Relaxed structures from a DFT study of one impact of a neutral 25 eV Cl atom on a monolayer of MoS2; incident along the normal, on a line that passes 1.44 Å from S at the top and 1.89 Å from S at the top

They can include metastable forms, forms that only their symmetry keeps from distorting, and reference structures, such as a clean host or a free molecule. Many lattices were held, and may come from another functional. Learned potentials proposed many of the starting structures, and made any amorphous part.

A slab after an impact (1 Cl, 36 Mo and 72 S atoms, net moment 1 μB), relaxed in r2SCAN:
109
Lattice="-19.0391 0 0 -9.5196 -16.4884 0 0 0 17.1" pbc="T T F"
S -26.967 -15.575 2.011
S -23.794 -15.576 2.013
S -20.622 -15.576 2.015
S -17.45 -15.575 2.016
S -14.277 -15.578 2.013
S -11.103 -15.576 2.01
S -25.381 -12.828 2.012
S -22.208 -12.829 2.015
S -19.036 -12.829 2.016
S -15.864 -12.83 2.016
S -12.691 -12.828 2.013
S -9.517 -12.827 2.012
S -23.795 -10.08 2.014
S -20.623 -10.081 2.015
S -17.451 -10.082 2.015
S -14.277 -10.081 2.015
S -11.104 -10.08 2.013
S -7.932 -10.081 2.013
S -22.211 -7.335 2.015
S -19.038 -7.334 2.015
S -15.863 -7.334 2.013
S -12.69 -7.334 2.014
S -9.518 -7.333 2.015
S -6.346 -7.334 2.013
S -20.624 -4.584 2.011
S -17.448 -4.585 2.011
S -14.276 -4.585 2.012
S -11.105 -4.585 2.014
S -7.933 -4.586 2.013
S -4.759 -4.586 2.011
S -19.035 -1.836 2.01
S -15.861 -1.836 2.011
S -12.689 -1.836 2.014
S -9.516 -1.837 2.015
S -6.346 -1.835 2.013
S -3.169 -1.838 2.009
Mo -25.382 -14.66 3.568
Mo -22.208 -14.66 3.571
Mo -19.036 -14.661 3.572
Mo -15.862 -14.661 3.57
Mo -12.688 -14.661 3.567
Mo -9.516 -14.661 3.566
Mo -23.796 -11.913 3.57
Mo -20.623 -11.913 3.572
Mo -17.45 -11.913 3.572
Mo -14.277 -11.913 3.57
Mo -11.103 -11.913 3.569
Mo -7.93 -11.913 3.569
Mo -22.209 -9.164 3.572
Mo -19.037 -9.165 3.571
Mo -15.864 -9.165 3.57
Mo -12.69 -9.165 3.57
Mo -9.517 -9.166 3.57
Mo -6.346 -9.166 3.569
Mo -20.625 -6.416 3.57
Mo -17.45 -6.416 3.568
Mo -14.277 -6.417 3.569
Mo -11.105 -6.417 3.57
Mo -7.93 -6.417 3.57
Mo -4.761 -6.423 3.573
Mo -19.034 -3.669 3.566
Mo -15.862 -3.668 3.567
Mo -12.691 -3.668 3.569
Mo -9.519 -3.671 3.57
Mo -6.352 -3.666 3.571
Mo -3.164 -3.664 3.569
Mo -17.448 -0.92 3.566
Mo -14.276 -0.92 3.569
Mo -11.103 -0.92 3.57
Mo -7.93 -0.919 3.572
Mo -4.756 -0.922 3.569
Mo -1.583 -0.918 3.566
S -26.969 -15.577 5.123
S -23.796 -15.577 5.126
S -20.623 -15.577 5.128
S -17.449 -15.576 5.127
S -14.275 -15.578 5.124
S -11.101 -15.577 5.123
S -25.383 -12.829 5.126
S -22.21 -12.828 5.128
S -19.036 -12.829 5.128
S -15.862 -12.83 5.127
S -12.689 -12.831 5.124
S -9.517 -12.83 5.124
S -23.798 -10.081 5.127
S -20.623 -10.081 5.128
S -17.449 -10.08 5.127
S -14.277 -10.081 5.126
S -11.104 -10.081 5.126
S -7.931 -10.082 5.126
S -22.207 -7.334 5.129
S -19.036 -7.332 5.125
S -15.864 -7.332 5.125
S -12.691 -7.333 5.126
S -9.517 -7.334 5.126
S -6.347 -7.339 5.126
S -20.616 -4.584 5.125
S -17.448 -4.583 5.123
S -14.278 -4.584 5.125
S -11.106 -4.585 5.126
S -7.937 -4.584 5.128
S -4.762 -4.585 5.09
S -19.035 -1.835 5.121
S -15.863 -1.836 5.123
S -12.69 -1.836 5.126
S -9.518 -1.837 5.126
S -6.344 -1.833 5.129
S -3.164 -1.828 5.125
Cl -5.151 -4.785 7.504
